## (101)-oriented alpha-cristobalite SiO2 with 4.9 Q3 Si-OH surface sites per nm², band of the O-C stretch of CH3 bonded to O (the 3rd highest in wavenumber of 3 such; one mode per cell) at the reacting site before the step O-Hf(OMe)3* → O-HfH(OMe)2* + H2C=O (earlier: Hf(OMe)4 monomer binds at O-H and loses OMe as MeOH), 1.6 nm² cell
rev-vdW-DF2 results
mean internuclear distance r of the bonds taking part in the stretch: 1.431 Å